Computed values

compound; system; theory; remark; result
Al on Ru's site in amorphous Ru46W28N26; mean over sites; PBEsol on r2SCAN geometries; "not checked against measurements; a learned potential made the glass; only 1 site gave a value; sites were chosen for an easy hop of the host's atom"; "vacancy-mediated migration barrier into an adjacent Ru vacancy 0.55 eV; activation energy of the vacancy hop relative to that of Ru itself (difference in barriers minus vacancy binding) -0.21 eV"
iridium in place of an ruthenium atom in amorphous Ru46W28N26; sample mean, one value per site; r2SCAN; "not checked against measurements; a learned potential made the glass; some hops end in hardly any well; only 2 sites gave a value; sites were chosen for an easy hop of the host's atom"; "vacancy-mediated migration barrier into an adjacent Ru vacancy 0.80 eV; activation energy of the vacancy hop relative to that of Ru itself (difference in barriers minus vacancy binding) -0.10 eV"
zirconium in place of an ruthenium atom in amorphous Ru50Ta50; sample mean, one value per site; r2SCAN; "not checked against measurements; a learned potential made the glass; only 2 sites gave a value; sites were chosen for an easy hop of the host's atom"; vacancy-mediated migration barrier into an adjacent Ru vacancy 0.14 eV
tungsten in place of an ruthenium atom in amorphous Ru72B28; sample mean, one value per site; r2SCAN; "not checked against measurements; a learned potential made the glass; other atoms move most in some hops; sites were chosen for an easy hop of the host's atom"; vacancy-mediated migration barrier into an adjacent Ru vacancy 0.79 eV
boron in place of an ruthenium atom in amorphous Ru50Ta50; sample mean, one value per site; PBEsol on r2SCAN geometries; "not checked against measurements; a learned potential made the glass; only 2 sites gave a value; sites were chosen for an easy hop of the host's atom"; vacancy-mediated migration barrier into an adjacent Ru vacancy 1.33 eV
aluminum in place of an ruthenium atom in amorphous Ru50Zr50; sample mean, one value per site; RPBE on r2SCAN geometries; "not checked against measurements; a learned potential made the glass; sites were chosen for an easy hop of the host's atom"; vacancy-mediated migration barrier into an adjacent Ru vacancy 1.20 eV
rhodium in place of an ruthenium atom in amorphous Ru37Ta37N26; sample mean, one value per site; PBEsol on r2SCAN geometries; "not checked against measurements; a learned potential made the glass; only 2 sites gave a value; sites were chosen for an easy hop of the host's atom"; vacancy-mediated migration barrier into an adjacent Ru vacancy 1.26 eV